ωB97X-D3(BJ) run on gas-phase reaction Si(CH3)3(OCH3) + cyclo[OSiH2OSiH2OSiH2OSiH2] → Si(CH3)3(OSiH2OSiH2OSiH2OSiH2OCH3), second reactant: a molecular model of a siloxane ring of four Si; surface modeled: silica finished: Hirshfeld charge on the less positive Si at the reaction site in the product = 0.45 e, Hirshfeld charge on the more positive Si at the reaction site in the product = 0.47 e
ωB97X-D3(BJ) run on the gas-phase reaction Si(CH3)3(N(CH3)2) + cyclo[OSiH2OSiH2OSiH2OSiH2] → Si(CH3)3(OSiH2OSiH2OSiH2OSiH2N(CH3)2), second reactant: a molecular model of a siloxane ring of four Si; surface modeled: silica finished: Hirshfeld charge on the less positive Si at the reaction site in the product = 0.43 e, Hirshfeld charge on the more positive Si at the reaction site in the product = 0.45 e
ωB97X-D3(BJ) run on gas-phase reaction Si(CH3)3(OCH3) + cyclo[OSiH2OSiH2] → Si(CH3)3(OSiH2OSiH2OCH3), second reactant: a molecular model of a siloxane ring of two Si; surface modeled: silica finished: Hirshfeld charge on the less positive Si at the reaction site in the product = 0.45 e, Hirshfeld charge on the more positive Si at the reaction site in the product = 0.47 e
ωB97X-D3(BJ) run on gas-phase insertion pathway from SiH3N(CH3)2 + SiCl2 to CH3N(CH3)SiH2SiHCl2 finished: Hirshfeld charge on the less positive Si at the reaction site in the product = 0.24 e, Hirshfeld charge on the more positive Si at the reaction site in the product = 0.27 e